MoZnO2(1 0 -1) surface in No. 12 | r²SCAN | surface energy: 1.2 J/m2